Simulation summary

Compound  System  Method  Remark  Hf 4f7/2 binding energy minus that of Hf coordinated to 4 N in gas-phase TEMAHf [eV]
hydroxylated m-HfO2(-111) surface with terminal OH, bridging OH and H2O coverages of 2.3, 2.3 and 2.3 nm⁻²  Hf atom (in C12H33HfN4; bonded to 4 N, and to 2 O of the surface) of reacted Hf(NEtMe)4 (turned into C12H33HfN4 (with H from the slab, on Hf and O)), θ = 0.76 nm⁻²  HSE06 ΔSCF on r2SCAN+rVV10 geometries  not checked against measurements; other products may be lower; less sure for a transition metal in a compound  0.64